Simulation summary

r²SCAN+rVV10 on rev-vdW-DF2 geometries run on unpassivated (110) face of rutile-structured SnO2, ordered monolayer of the alcohol C4H10O (R-OH → RO* + H*, R = butyl, H* on a surface anion), coverage 4.66 molecules nm⁻², 2 per surface cell (remark: not checked against measurements; sensitive to the slab's thickness; protons moved, so the layer isn't quite the equation's product) finished: reaction energy per molecule (from the uncoated surface and the gas, negative if favourable) = -1.91 eV
RPBE//rev-vdW-DF2 run on AlH2Cp adsorbed on Al-terminated D023-ZrAl3(110) (remark: the same calculation in rev-vdW-DF2 missed its lab check) finished: formation energy (against AlH2Cp(g)) = -1.56 eV, formation energy (against Al(s), CH4(g) and H2(g)) = 5.60 eV